With MACE-MPA-0 (machine-learned potential), we obtain for orthorhombic Cu1 Ni3 Ru2 W2 (Fmmm) a transverse speed of sound in a polycrystal of 2.865 km/s and an elastic Debye temperature of 407.2 K. With PET-MAD-S 1.6+D3(BJ) (machine-learned potential), we obtain for orthorhombic As1 Cu1 Ga3 P1 Te2 (I2₁2₁2₁) a transverse speed of sound in a polycrystal of 2.495 km/s and an elastic Debye temperature of 286.9 K. Calculations on rhombohedral Ca6 Ge1 N6 Si1 (R3) with PET-OMAD-S (machine-learned potential) yield a transverse speed of sound in a polycrystal of 4.618 km/s and an elastic Debye temperature of 609.8 K. With PBEsol, we obtain for tetragonal As2 Co4 Hf1 (P4₂/mnm) a transverse speed of sound in a polycrystal of 2.870 km/s and an elastic Debye temperature of 411.0 K.